First-principles data

Task: estimate the GGA-PBE result for ScY2AlO6 in Cm, No. 8.
Answer: ρ 4.056 g cm⁻³, mean distance to the closest neighbouring atom 1.981 Å, lattice constant a 11.91 Å, unit-cell edge length b 3.345 Å, cell length c 7.485 Å and angle between the a and c axes of the conventional cell 108.3 °

Task: estimate the GGA-PBE result for Ba2ZrPbO6 in P4/mmm, No. 123 (on the lattice of Ba2TiPbO6).
Answer: calculated VBM–CBM gap 0.8 eV

Task: estimate the PBE+D3(BJ) result for In3SbTe6 in R3m, No. 160.
Answer: volume 30 Å^3/atom

Q: What does GGA-PBE give for B20 PtAl in P213, No. 198 (remark: without LO-TO splitting)?
A: The highest-frequency Γ mode without LO–TO splitting is 328 cm^-1.

Q: What does GGA-PBE give for an ultrathin sheet of SnSSe (remark: doubtful: the gap is so narrow that the bands may be crossed or inverted)?
A: The calculated direct band gap is 0.565 eV.

Q: What does PBE+U give for In2CrFe3O9 in Ama2, No. 40?
A: The net magnetic moment μ is 0.1 μB/atom.

Q: What does SevenNet-l3i5+D3(BJ) (machine-learned potential) give for ScCu2GaO4 in P-3m1, No. 164?
A: The formation energy per atom is -1.8 eV/atom.

Task: estimate the vdW-DF-cx result for an ultrathin sheet of ZrHf2S6 (remark: doubtful).
Answer: CBM effective mass 0.43 m₀